{"compound": "titania", "space_group": "P3_221", "method": "rSCAN", "formation energy [eV/atom]": -3.18, "observed": "TiO2 (phase not stated): formation enthalpy = -944.7 kJ/mol (298 K)"}
{"compound": "Cu1 In4 Pd1", "space_group": "I422", "method": "DFT (PBEsol)", "formation energy [eV/atom]": -0.23}